DFT results

compound  case  theory  remark  result
the reaction MoO(Cp)* → Mo(Cp)* + O* on Mo(321)  -  optB88-vdW//rev-vdW-DF2  this method puts whole depositions too far uphill  ΔrE for separately adsorbed species 0.07 eV
W(110) (clean surface)  reaction [C5H14NSi]* + TaCl5 → Cl* + [C5H14NSi]TaCl4* at a full inhibitor layer of (dimethylamino)trimethylsilane (bound by SiMe3(NMe2) → SiC5H14N* + ½ H2; 2.0 per nm²), supercell area of 1.48 nm²  optB88-vdW//r2SCAN+rVV10  not checked against measurements; other bonds change too  ΔEr for forming the adsorbed products from the non-interacting reactants -1.79 eV
Co(0001) with its terrace covered by 1.2 Cl per nm²  etch step *Co + *Cl → CoCl(g) (the Co is an adatom, and takes Cl from the terrace), cell area 0.84 nm²  rev-vdW-DF2//r2SCAN+rVV10  not checked against measurements; the open-shell product is less sure  E_rxn to the isolated products 3.91 eV; energy change on desorption of the gaseous product 3.65 eV
reaction Ru(dmbd)(CO)3* + O* → Ru(dmbd)(CO)2* + CO2* on Ru(10-11)  dmbd: 2,3-dimethylbutadiene  rev-vdW-DF2  this method puts whole depositions too far uphill  ΔrE for separately adsorbed species 0.66 eV
otherwise H-covered 4H-SiC(0001) with bilayer steps  reaction C2H5* → H* + C2H4(g) (β-hydride elimination; the group's β H atom goes to the C atom that bore the alkyl) at two neighbouring atoms of a step's edge (C-C2H5 and C-H), 2.62 nm² cell  ωB97M-V//r2SCAN+rVV10 with a CCSD(T) cluster correction  not checked against measurements  reaction energy ΔEr to the isolated products 0.51 eV; reaction energy to the adsorbed products, before desorption 0.23 eV; ΔE_des of the gaseous product 0.28 eV
methylated amorphous SiO2 with 2.8 Si-CH3/nm² and 1.4 OH/nm² (model of SiOCH)  reaction [CHO2]* + Ru(tmm)(CO)3 → [CHO2]Ru(tmm)(CO)2* + CO (Ru(tmm)(CO)3 = tricarbonyl(trimethylenemethane)ruthenium) at a full inhibitor layer of HCOOH (bound by HCOOH + OH* → CHO2* + H2O; 1.4 per nm²), supercell area of 1.45 nm²  r2SCAN+rVV10  not checked against measurements; one patch of a glass that a learned potential made; the slab may have a lower form  ΔEr for forming the adsorbed products from the non-interacting reactants 1.07 eV; overall energy change of reaction from isolated reactants to isolated products 1.15 eV
elementary step CH2NH2* → CH2NH* + H* on the Si-terminated (011) surface of PtSi (axes b < a < c)  -  RPBE//rev-vdW-DF2  not checked against measurements  ΔrE for separately adsorbed species -0.46 eV
elementary step IrI2* → IrI* + I* on the Si-terminated (011) surface of IrSi (axes b < a < c)  -  RPBE//rev-vdW-DF2  this method puts whole depositions too far uphill  ΔrE for separately adsorbed species -0.12 eV
amorphous Al2O3 with 7.2 × 10¹⁴ F atoms/cm²  reaction aniline → NHPh* + H* (by N-H scission), supercell area of 1.11 nm²  HSE06-D3(BJ)//r2SCAN+rVV10  not checked against measurements; one patch of a glass that a learned potential made; the slab has a lower form  ΔEr for forming the adsorbed products from the non-interacting reactants -0.47 eV
Si(110) surface with each topmost Si atom bonded to one H atom  etch step (*Si)SiF3 + HF(g) + HF(g) → *SiH + HF(g) + SiF4(g) (HF breaking the last Si-Si back bond, with a second HF as the proton's relay; once the site has reacted with 2 HF), in-plane cell area of 1.25 nm²  r2SCAN+rVV10  not checked against measurements; may include the relief of strain in an etched pit  relative energy of the separated products (separated reactants = 0) -2.60 eV; energy of reaction from infinitely separated reactants to surface-bound products prior to desorption -3.09 eV; energy required to desorb both gaseous products 0.50 eV
*Rh(CH2CHCH2) + *O → *Rh(CH2CHCH) + *OH on Rh(211)  -  rev-vdW-DF2  this method puts whole depositions too far uphill  ΔrE for separately adsorbed species -0.14 eV
loss of one O atom from adsorbed CH2CO to the Ir(111) surface, leaving CH2C* and O*  -  optB88-vdW//rev-vdW-DF2  not checked against measurements  ΔrE for separately adsorbed species -0.20 eV